Simulation summary

transition-state theory on optB88-vdW//r²SCAN+rVV10 predicts that the reaction O-H* + Ru(tmm)(CO)3 → O-Ru(CO)3(tmm·H)* (Ru(tmm)(CO)3 = tricarbonyl(trimethylenemethane)ruthenium) at a full inhibitor layer of (tert-butyl)(dimethylamino)dimethylsilane (bound by SiMe2(tBu)(NMe2) + H* → SiC6H15* + C2H7N; 2.1 per nm²), less one molecule per cell, on amorphous SiO2 surface with an OH density of 4.1 nm⁻² (1.45 nm² cell, gas at 10 Pa) (remark: not checked against measurements; from a constrained structure, not a true saddle; one patch of a glass that a learned potential made; the product can fall back, so it assumes a further step that takes 1 s; the slab has a lower form; with estimated vibrations) has a log₁₀ of the net reaction rate per surface site (s⁻¹) at 150 °C, side reactions ignored of -7.4, a log₁₀ of the net reaction rate per surface site (s⁻¹) at 250 °C, side reactions ignored of -8.8 and a log₁₀ of the net reaction rate per surface site (s⁻¹) at 350 °C, side reactions ignored of -9.7.